{"formula": "Ge2TeS3", "sg": "C2", "case": "+0.5% uniaxial strain along [010]", "xc": "PBEsol", "photon energy at which the absorption coefficient reaches 10 μm⁻¹ [eV]": 2.048, "power reflection coefficient at 589 nm [%]": 33.89, "index of refraction at 589 nm": 3.690, "k (589 nm)": 0.576, "index of refraction at 193 nm": 1.960, "k (193 nm)": 1.920}
{"formula": "Li2BaSiO4", "sg": "I-42m", "case": "+2% biaxial strain in the (100) plane, other dimensions held", "xc": "GW (G0W0@HSE06)", "photon energy at which the absorption coefficient reaches 10 μm⁻¹ [eV]": 8.426, "power reflection coefficient at 589 nm [%]": 5.994, "index of refraction at 589 nm": 1.648, "k (589 nm)": 0.000, "index of refraction at 193 nm": 1.812, "k (193 nm)": 0.000}
{"formula": "ordered chalcopyrite ZnSnP2", "case": "(001)-plane biaxial strain: +2%, cell clamped out of plane", "xc": "HSE06", "photon energy at which the absorption coefficient reaches 10 μm⁻¹ [eV]": 2.564, "power reflection coefficient at 589 nm [%]": 30.47, "index of refraction at 589 nm": 3.455, "k (589 nm)": 0.170, "index of refraction at 193 nm": 1.809, "k (193 nm)": 2.674}
{"formula": "Tl2ZnF4", "sg": "I4/mmm", "case": "biaxially strained by +2% in the (001) plane", "xc": "HSE06", "photon energy at which the absorption coefficient reaches 10 μm⁻¹ [eV]": 5.266, "power reflection coefficient at 589 nm [%]": 7.576, "index of refraction at 589 nm": 1.760, "k (589 nm)": 0.000, "index of refraction at 193 nm": 1.896, "k (193 nm)": 1.081}
{"formula": "Ba3Sn2GeF18", "sg": "R32", "xc": "GW (G0W0@r2SCAN)", "photon energy at which the absorption coefficient reaches 10 μm⁻¹ [eV]": 10.69, "power reflection coefficient at 589 nm [%]": 2.387, "index of refraction at 589 nm": 1.365, "k (589 nm)": 0.000, "index of refraction at 193 nm": 1.412, "k (193 nm)": 0.000}
{"formula": "HfZrTiSnS8", "sg": "P2/m", "xc": "SOGGA11", "photon energy at which the absorption coefficient reaches 10 μm⁻¹ [eV]": 1.589, "power reflection coefficient at 589 nm [%]": 37.73, "index of refraction at 589 nm": 3.440, "k (589 nm)": 1.544, "index of refraction at 193 nm": 2.204, "k (193 nm)": 1.951}
{"formula": "double perovskite K2LiAlH6", "xc": "DSH", "photon energy at which the absorption coefficient reaches 10 μm⁻¹ [eV]": 7.157, "power reflection coefficient at 589 nm [%]": 7.388, "index of refraction at 589 nm": 1.746, "k (589 nm)": 0.000, "index of refraction at 193 nm": 2.293, "k (193 nm)": 0.019}
{"formula": "SbGaO3", "sg": "Cm", "xc": "DSH", "photon energy at which the absorption coefficient reaches 10 μm⁻¹ [eV]": 5.221, "power reflection coefficient at 589 nm [%]": 12.02, "index of refraction at 589 nm": 2.061, "k (589 nm)": 0.000, "index of refraction at 193 nm": 2.364, "k (193 nm)": 0.771}
{"formula": "HfZr2S4Se2", "sg": "P-3m1", "xc": "HSEsol", "photon energy at which the absorption coefficient reaches 10 μm⁻¹ [eV]": 2.117, "power reflection coefficient at 589 nm [%]": 37.07, "index of refraction at 589 nm": 4.064, "k (589 nm)": 0.432, "index of refraction at 193 nm": 2.469, "k (193 nm)": 1.845}
{"formula": "Ga2Al3P5", "sg": "Cm", "xc": "r²SCAN", "photon energy at which the absorption coefficient reaches 10 μm⁻¹ [eV]": 3.463, "power reflection coefficient at 589 nm [%]": 26.88, "index of refraction at 589 nm": 3.153, "k (589 nm)": 0.000, "index of refraction at 193 nm": 1.603, "k (193 nm)": 3.047}
{"formula": "CdSc2SnO6", "sg": "R3", "case": "+0.5% uniaxial strain along [0001]", "xc": "r2SCANh", "photon energy at which the absorption coefficient reaches 10 μm⁻¹ [eV]": 5.148, "power reflection coefficient at 589 nm [%]": 11.45, "index of refraction at 589 nm": 2.022, "k (589 nm)": 0.000, "index of refraction at 193 nm": 2.656, "k (193 nm)": 0.633}
{"formula": "CaHfN2", "sg": "P4/nmm", "xc": "MGGAC", "photon energy at which the absorption coefficient reaches 10 μm⁻¹ [eV]": 3.620, "power reflection coefficient at 589 nm [%]": 18.86, "index of refraction at 589 nm": 2.535, "k (589 nm)": 0.000, "index of refraction at 193 nm": 2.103, "k (193 nm)": 1.340}
{"formula": "K6OSe2", "sg": "P-3m1", "case": "+4.5% shear deformation between [1-100] and [0001]", "xc": "r²SCAN", "photon energy at which the absorption coefficient reaches 10 μm⁻¹ [eV]": 3.244, "power reflection coefficient at 589 nm [%]": 12.38, "index of refraction at 589 nm": 2.086, "k (589 nm)": 0.011, "index of refraction at 193 nm": 1.361, "k (193 nm)": 1.523}
{"formula": "Cs4Au2PBi", "sg": "Amm2", "xc": "HSE06", "photon energy at which the absorption coefficient reaches 10 μm⁻¹ [eV]": 2.117, "power reflection coefficient at 589 nm [%]": 29.61, "index of refraction at 589 nm": 3.323, "k (589 nm)": 0.443, "index of refraction at 193 nm": 1.136, "k (193 nm)": 1.142}
{"formula": "KRbU2O6", "sg": "Fm-3m", "xc": "HLE16", "photon energy at which the absorption coefficient reaches 10 μm⁻¹ [eV]": 1.681, "power reflection coefficient at 589 nm [%]": 21.94, "index of refraction at 589 nm": 2.578, "k (589 nm)": 0.639, "index of refraction at 193 nm": 0.753, "k (193 nm)": 0.941}
{"formula": "BaCaAl4Se4Te4", "sg": "C222", "xc": "evGW0@r2SCAN", "photon energy at which the absorption coefficient reaches 10 μm⁻¹ [eV]": 4.384, "power reflection coefficient at 589 nm [%]": 16.86, "index of refraction at 589 nm": 2.393, "k (589 nm)": 0.000, "index of refraction at 193 nm": 2.707, "k (193 nm)": 2.157}